At the r²SCAN+rVV10 level, the Ba4Hf3O10 member of the Ruddlesden-Popper homologous series ((001) film, in-plane biaxial strain of -2%, s.g. Cmce) (remark: not checked against measurements) shows a mean bond distance around Ba of 2.872 Å, a minimum bond length around Ba of 2.671 Å, a Ba effective coordination number of 10.2, a Δr_max(Ba) from the ideal site of 0.07 Å, a mean bond distance around Hf of 2.063 Å and a minimum bond length around Hf of 2.042 Å.
According to r²SCAN+rVV10, perovskite BaTiO3 with 2 substitutional In_Ti and 1 V_O in 8 formula units (lowest-energy config. found, stress σ = 0, s.g. P1) (remark: not checked against measurements) has a mean bond distance around Ba of 2.859 Å, a minimum bond length around Ba of 2.737 Å, a Ba effective coordination number of 11.2, a Δr_max(Ba) from the ideal site of 0.16 Å, a mean bond distance around In of 2.170 Å and a minimum bond length around In of 2.132 Å.
At the r²SCAN+rVV10 level, Sn-alloyed BaZrO3 perovskite with 4 Sn on the Zr sublattice per 8 formula units (single SQS, zero stress, space group P42/mmc) (remark: not checked against measurements) shows a mean bond distance around Ba of 2.940 Å, a minimum bond length around Ba of 2.918 Å, a Ba effective coordination number of 12.0, a Δr_max(Ba) from the ideal site of 0.02 Å, a mean bond distance around Zr of 2.088 Å and a minimum bond length around Zr of 2.074 Å.